Calculated properties

HSE06 hybrid DFT predicts that NaNb3O8 [Ibam] has a computed largest gap near EF of 3.786 eV and a computed electronic gap between occupied and empty levels of 3.786 eV.